Computed values

When orthorhombic SnGe3O8 in Immm, No. 71 (uniaxial [010] strain of -2.4%) is calculated with rigid-ion Morse (force field), the strain energy per atom is 7.783 meV/atom and the uniaxial stress (tension positive) is -10.59 GPa.